First-principles data

With r²SCAN, we obtain for Ge3As4O12 [I-43d] a volume of 15.2 Å3/atom.
Calculations on ordered Na0.5Li1.5O [Ia-3] with r²SCAN yield a volume of 9.8 Å3/atom.
With r²SCAN, we obtain for the (001) surface of NbFe10Co16Ni8Ga13 [Pmm2] (remark: on the NbNi4Ga3 side of (001), N next to Nb, H to Nb and Ni) a dissociation barrier of adsorbed NH3 (r2SCAN) of 0.97 eV and an energy of the NH3 dissociation transition state with the r2SCAN functional of -0.32 eV.
Calculations on Ta2NSe [R-3m] (no spin) with r²SCAN yield a formation energy from the elements of -0.94 eV atom⁻¹.